HSE06 run on wurtzite aluminum nitride (P6_3mc, hexagonal), P incorporated on the N sublattice, neutral finished: P–Al distance to the 3 nearest Al neighbors = 2.16 Å, harmonic phosphorus–aluminum stretch constant for the 3 closest aluminum atoms = 14.5 eV/Å², P–Al distance (4th nearest Al atom) = 2.21 Å, spring constant along the line from phosphorus to the 4th closest aluminum atom = 11.4 eV/Å²
RPBE//r²SCAN+rVV10 run on hydroxylated monoclinic ZrO2(-111), with 2.3 terminal OH, 2.3 bridging OH and 2.3 H2O per nm², reaction O-H* + HfCl4 → O-HfCl3* + HCl (first ligand exchange), 1.33 nm² cell (remark: r2SCAN+rVV10 missed its lab check on barriers; a higher saddle may lie on the way; a lower path may exist) finished: ΔE_TS (vs. separated reactants) = 0.29 eV, transition-state energy relative to the adsorbed products = 0.46 eV
ωB97M-V//ωB97X-D3(BJ) run on gas-phase protolysis Si(CH3)3(N(CH3)2) + CH3OH → Si(CH3)3(OCH3) + HN(CH3)2 finished: H(products) − H(reactants) at 298 K = -50.1 kJ mol⁻¹, reaction Gibbs free energy (T = 100 °C, p = 1 bar) = -52.4 kJ mol⁻¹, reaction Gibbs free energy (T = 200 °C, p = 1 bar) = -53.0 kJ mol⁻¹, reaction Gibbs free energy (T = 300 °C, p = 1 bar) = -53.5 kJ mol⁻¹, reaction Gibbs free energy (T = 400 °C, p = 1 bar) = -53.9 kJ mol⁻¹
B3LYP-D4/C-PCM run on first intermediate in the aqueous cleavage of the In-O bond of In(OH)2(H2O)-OZn(OH)(H2O)2 (a cluster model of an oxide of In, Ga, Zn or Sn, such as IGZO or ITO) by HCl, 3 further explicit waters, etchant at 1 mol/L, its parts already together, a path on which the metal first binds the new group; at this point: with the bond whole and a new group other than water on the metal finished: In–O distance to the leaving group = 2.136 Å, internuclear separation R(In–Cl) of the new bond = 2.439 Å, angle subtended at the central atom by the added group and the leaving group = 111 degrees
r²SCAN run on diamond cubic silicon (Fd-3m, cubic), complex of a substitutional Sn dopant and a F interstitial defect, charge -1 (remark: such values missed their lab check; one k-point can split like atoms by about 0.3 eV; the frozen core may make Si's shifts 10 to 20% too large) finished: Si 2p ΔBE (initial state, defective minus perfect crystal, 2-atom average at 6.0 Å from the defect center) = -0.38 eV
LAK on r²SCAN geometries run on a-InGaO (In:Ga = 3:1), Ga atom (bonded to 4 O; 3.19 Å from the defect) at interstitial H (charge -1; as a hydroxyl; nearest metals In at 2.5 Å, In at 2.5 Å, In at 2.8 Å, In at 3.0 Å and In at 3.1 Å) (remark: such values missed their lab check; a learned potential made the glass; it may ionize in a larger cell; metals trap two of the electrons, and in HSE06 such forms are almost never as stable as charge +1; includes a lasting rearrangement of the glass; the sign means little, as η is near 1) finished: ⁷¹Ga quadrupolar coupling constant C_Q = 18.0 MHz
rev-vdW-DF2 run on reaction Ir(cyclo[C(CHCH3)CHCHCHCH])* → Ir* + cyclo[C(CHCH3)CHCHCHCH]* on Si-terminated IrSi(011) (axes b < a < c) (remark: this method missed its lab check; the saddle is mainly another motion than the bond's breaking) finished: activation barrier relative to the adsorbed reactant = 1.75 eV
transition-state theory on r²SCAN+rVV10 run on amorphous SiO2 with one OH group per six Si atoms (Si36O75H6 model), one CO molecule, at one cell's bottleneck, in a ring of 12 Si and 12 O atoms, centred 0.5 Å from the nearest atom of the undisturbed glass, closest contact C to H 2.50 Å (remark: not checked against measurements; the glass is a bond-switching model; the top is approximate, as no saddle converged; uncertain by an order of magnitude or more; a real film may be far more permeable) finished: base-10 logarithm of the gas permeability of that cell in mol/(m·s·Pa) at 25 °C in the dilute limit = -25.8, base-10 logarithm of the gas permeability of that cell in mol/(m·s·Pa) at 200 °C in the dilute limit = -21.7, base-10 logarithm of the gas permeability of that cell in mol/(m·s·Pa) at 400 °C in the dilute limit = -19.6
r²SCAN run on heavily doped Ge (Fd-3m) with Si substituting for 0.463% of the host atoms (2.0×10²⁰ cm⁻³), periodic array of neutral dopants, at the undoped r2SCAN lattice finished: mean linear eigenstrain of the cell = -0.022 %, linear lattice strain per unit dopant concentration = -1.07 Å³
r²SCAN+rVV10 run on Ca:Hf0.5Zr0.5O2 in the antipolar Pbca phase, 3.12 cation% Ca, with compensating V_O on 1.56% of O sites, clamped to the polar phase's (111) plane at -1% biaxial strain, in its own lowest orientation, one quasi-random Zr16Hf15CaO63 cell (remark: not checked against measurements) finished: shortest pseudocubic lattice parameter = 5.009 Å, intermediate edge length of the pseudocubic cell = 5.071 Å, largest pseudocubic lattice parameter = 5.231 Å
rev-vdW-DF2 run on amorphous SiO2 with 4.1 OH/nm², band of the O-H stretch of hydrogen-bonded OH bonded to Si (the higher in wavenumber of 2 such; one mode per cell) at the reacting site before the step O-H* + SiMe3(NMe2) → O-SiMe2(NMe2)* + CH4, 1.5 nm² cell (remark: not checked against measurements; one small patch, and a learned potential made the glass) finished: IR intensity per cell from the dynamic dipole normal to the surface = 11 km/mol
r²SCAN run on added Ru atom in borophosphosilicate glass, 3 B + 2 P per 14 Si, charge +3, mean over cells' lowest sites (remark: this method missed its lab check; the glass is a bond-switching model) finished: first-neighbour distance of the Ru atom = 1.85 Å
ωB97M-V/SMD//B3LYP-D4 run on aqueous cleavage of the Ge-O bond of GeH2(SiH3)-OH (a cluster model of SiGe) by OH⁻, 3 further explicit waters, etchant at 1 mol/L, associative path (remark: this method missed its lab check) finished: Gibbs free energy barrier at 25 °C (largest rise from the reactants or any preceding minimum) = 39.2 kJ mol⁻¹, common logarithm of the transition-state theory (TST) rate per bond per second in 1 molar etchant at 25 °C = 5.9, log_10 of the per-bond second-order Eyring rate constant (M⁻¹ s⁻¹) at 25 °C in the dilute limit = 5.9
r²SCAN+rVV10 run on one zinc atom on an unsupported 1H-phase WS2 monolayer with one sulfur vacancy on the upper side, where it lands from above, in a periodic sheet of 80 atoms finished: E_HOMO − E_vac (atom side) = -5.23 eV, ε_LUMO relative to E_vac on the atom's side = -4.49 eV
r²SCAN+rVV10//rev-vdW-DF2 run on reaction cyclo[CH(SiCl)CHCHCHCH]* → cyclo[CH(Si)CHCHCHCH]* + Cl* on Mo/Si-terminated tetragonal MoSi2(110) (remark: the same calculation in rev-vdW-DF2 missed its lab check; the saddle is mainly another motion than the bond's breaking) finished: activation barrier relative to the adsorbed reactant = 0.75 eV
PBEsol ΔSCF on r²SCAN+rVV10 geometries run on bare monoclinic HfO2(001), F atom (in F5W; bonded to W, and to Hf of the surface; F-W 1.93 Å, F-surface Hf 2.39 Å) of reacted WF6 (split into F5OW (with O from the slab, on Hf) and F (on Hf)), coverage 0.95 per nm² (remark: not checked against measurements; the surface is metastable, as it has a lower form; other products may be lower) finished: E_B(F 1s) − E_B(F 1s, F bonded to W in WF6 gas) = -1.04 eV
r²SCAN+rVV10//rev-vdW-DF2 run on AlH(CH3)2 on Al-terminated θ-CuAl2(001) (remark: the same calculation in rev-vdW-DF2 missed its lab check on binding energies) finished: Gibbs adsorption energy within the harmonic approximation at 200 °C and 10 Pa = -0.41 eV, Gibbs adsorption energy within the harmonic approximation at 300 °C and 10 Pa = -0.16 eV, Gibbs adsorption energy within the harmonic approximation at 400 °C and 10 Pa = 0.10 eV
r²SCAN with semicore states run on glassy InGaZnO4, O atom (bonded to 3 Ga at 1.86 to 2.00 Å), defect-free, quenched sample 4 (remark: such values missed their lab check; a learned potential made the glass) finished: ¹⁷O quadrupole coupling constant (C_Q) = 3.58 MHz
transition-state theory on r²SCAN+rVV10 run on pristine Mo(110), reaction MoO2Cl2 → MoO2Cl* + Cl* at a full inhibitor layer of benzenethiol (bound by PhSH → C6H5* + S* + ½ H2; 2.0 per nm²), 1.54 nm² cell, gas at 10 Pa (remark: not checked against measurements; an upper limit; with estimated vibrations) finished: log10 of the probability of reaction per gas-surface collision at 400 °C = 0.0
HSE06 run on diamond-cubic germanium (Fd-3m, cubic), substitutional Se dopant, net spin 1 μB at charge +1 and 0 μB at charge 0 (remark: such values missed their lab check) finished: E_rel (q = +1, from the q = 0 geometry) = 0.01 eV, S_HR in charge state +1, from the geometry of charge state 0 = 0.57, energy of the effective phonon mode at charge +1, 1D configuration coordinate for the +1/0 transition = 21 meV, E_rel (q = 0, from the q = +1 geometry) = 0.01 eV, S_HR in charge state 0, from the geometry of charge state +1 = 0.54, energy of the effective phonon mode at charge 0, 1D configuration coordinate for the +1/0 transition = 20 meV
ωB97M-V//ωB97X-D3(BJ) run on gaseous SbH2(SiH3), name: dihydrido(silyl)antimony finished: Sb 5p character of the orbital vacated on vertical ionization = 65 %, Si 3p character of the orbital vacated on vertical ionization = 12 %, Sb 5s character of the orbital vacated on vertical ionization = 12 %, H 1s character of the orbital vacated on vertical ionization = 8 %, rms radius of the hole orbital for vertical ionization = 1.9 Å
HSE06 on r²SCAN+rVV10 geometries run on polar orthorhombic (Pca21) HfO2 with Mg on 3.12% of the cation sites and compensating vacancies on 1.56% of the O sites, clamped to the polar phase's (111) plane at 0% biaxial strain, in its own lowest orientation, one quasi-random Hf31MgO63 cell (remark: not checked against measurements) finished: HOMO offset relative to the polar Pca2_1 film, with levels aligned at the anions = 0.00 eV, CBO with respect to the polar Pca21 film, aligned at the anions = 0.00 eV
HSE06+rVV10 on r²SCAN+rVV10 geometries run on Ti adatom on pristine freestanding monolayer h-BN, where it lands, in a periodic sheet of 72 atoms finished: E_HOMO − E_vac (atom side) = -3.48 eV, ε_LUMO relative to E_vac on the atom's side = -1.78 eV
r²SCAN + T-matrix and Boltzmann transport run on beta-gallium oxide (C2/m, monoclinic), Ta incorporated on the Ga sublattice, octahedral Ga site, charge +2, no free-carrier scattering, 1e20 defects/cm³ (remark: this method missed its lab check on dopants that give free carriers; the defect's scattering is probably a little low) finished: average phonon-defect scattering rate at 1.5 THz due to force-constant changes only = 2.8 ns⁻¹, average phonon-defect scattering rate at 2 THz due to force-constant changes only = 13 ns⁻¹, average phonon-defect scattering rate at 3 THz due to force-constant changes only = 110 ns⁻¹, average phonon-defect scattering rate at 4 THz due to force-constant changes only = 93 ns⁻¹, average phonon-defect scattering rate at 6 THz due to force-constant changes only = 72 ns⁻¹